DFT results

hcp Ru, (10-15)[1-210] symmetric tilt GB, pulled along its normal at 0 K with the lateral lattice held, 60-site bicrystal 2.7 Å across at its narrowest with boundaries 12 Å apart, 450 eV cutoff, strain counted from the clean bicrystal's length by r2SCAN -> maximally elongated Ru–Ru bond length at maximum stress 3.78 Å, largest inscribed-sphere radius at maximum stress, to the nearest nucleus 2.3 Å, largest lateral relative displacement of neighbouring atom pairs at maximum stress 0.5 Å